Computed values

formula & system & method & remark & q$_{Bader}$(Xe) [e] & maximum atomic displacement of the glass [Å] & strain energy E$_{strain}$ of the host glass [eV] \\
\hline
non-crystalline Si$_{4}$O$_{5}$N$_{2}$ & one Xe atom, transition-state structure in a ring of 8 Si, 3 N and 5 O atoms at the bottleneck of a single cell, with a closest contact of 2.68 Å (Xe–O), centered 1.74 Å from the nearest atom in the unperturbed amorphous network & r2SCAN+rVV10 & a learned potential made the glass & 0.06 & 1.18 & 1.60 \\
non-crystalline SiO$_{2}$ & one Xe atom, TS geometry at one supercell's bottleneck, ringed by 8 Si and 8 O atoms and centred 2.06 Å from the nearest atom of the empty host, with a closest Xe–O contact of 2.79 Å & r2SCAN+rVV10 & a learned potential made the glass & 0.06 & 0.83 & 1.34 \\